First-principles data

O on C's site near the interface of SiO2 on the polar faces of 4H-SiC (3.6 Å into the 4H-SiC from interface 2, the C face, (000-1), of 4H-SiC against SiO2, at a site bonded to 4 Si) was studied in HSE06 (remark: one site in one model; one charge is only metastable; this method missed its lab check), where its vertical transition level for charge -1 to 0 above the VBM of 4H-SiC equals 3.23 eV, its E_relax after vertical transition (-1 → 0) equals 0.17 eV and its ΔQ = (Σ m_i ΔR_i²)^½ between charge states 0 and -1 equals 0.6 amu^½ Å.
Within HSE06, a Si vacancy near the Al2O3/4H-SiC(0001) interface (site bound to 4 C in 4H-SiC, 4.0 Å from interface 2, where its (000-1) carbon face meets Al2O3) (remark: one site in one model; a metastable level; the defect moves or rebonds away from this site; includes a wider rearrangement of the stack; involves a charge that breaks a bond of the interface's own; a broken-symmetry spin state; this method missed its lab check; includes rebonding) is found to have a vertical transition level for charge 0 to -1 above the VBM of 4H-SiC of 2.98 eV, an E_relax after vertical transition (0 → -1) of 0.92 eV and a ΔQ = (Σ m_i ΔR_i²)^½ between charge states 0 and -1 of 17.2 amu^½ Å.